Simulation summary

## gaseous GeH2(OH)2, name: dihydroxygermane
binary-encounter-Bethe (BEB) theory on Hartree-Fock orbitals with an ωB97M-V threshold results
remark: not checked against measurements
total electron ionization (EI) cross-section maximum: 7.09 Å²
electron energy at the peak of the ionisation cross section: 84 eV

## SiO2 on Si(001), added B atom (bonded to 3 O at 1.36 to 1.37 Å; 3.3 Å into the amorphous SiO2 from the interface) at a Si dangling bond (backed by three O) with B in place of the Si (charge 0; 3.3 Å into the amorphous SiO2 from the interface) in a stack
HSE06 results
remark: one small model of the interface
ground-state B partial charge from intrinsic atomic orbitals: 0.73 e